First-principles data

The reaction O-H* + MoOF4 → O-MoF4(OH)* on a-SiO$_2$ (4.1 OH/nm²) (1.45 nm² cell) was studied in r2SCAN+rVV10 (remark: one patch of a glass that a learned potential made; the slab has a lower form), where its newly formed H-O bond length in the product equals 1.04 angstrom and its newly formed Mo-O bond length in the product equals 1.91 angstrom.